1. TiN/o-Hf0.5Zr0.5O2/TiN stack in short circuit ((001)-oriented Pca2_1 film, Ti-terminated (111) electrodes), 8 cation planes thick, ordered alloy, rock-salt TiN strained to fit the film, abrupt single-domain model, polarization counted from cubic fluorite, with W in place of the metal of the electrode's first plane at its top interface, polarized away from the top interface, at the interface that the polarization points toward: r2SCAN+rVV10 (remark: not checked against measurements; the film became distorted at an interface; the film reconstructed here) N_contacts/A for Zr(film)–Ti(electrode) 13.9 per nm², closest Zr(film)···Ti(electrode) contact 2.88 Å, average Zr(film)–Ti(electrode) contact distance 3.37 Å